Q: What does HSE12s give for Mn$_{Si}$ in C40 tungsten disilicide (1 of 18 replaced) (remark: doubtful: the cell isn't fully relaxed)?
A: The calculated E$_{LUMO}$ − E$_{HOMO}$ is 0.000 eV, the net μ$_{spin}$ per cell is 3.75 Bohr magnetons and the largest local magnetic moment (spin contribution) is 4.152 Bohr magnetons.

Q: What does vdW-DF3-opt2 give for the (100) facet of CdHg$_2$Zn$_2$Te$_5$ [#119] (slab thickness = 4.5 Å)?
A: The IP is 5.2 eV.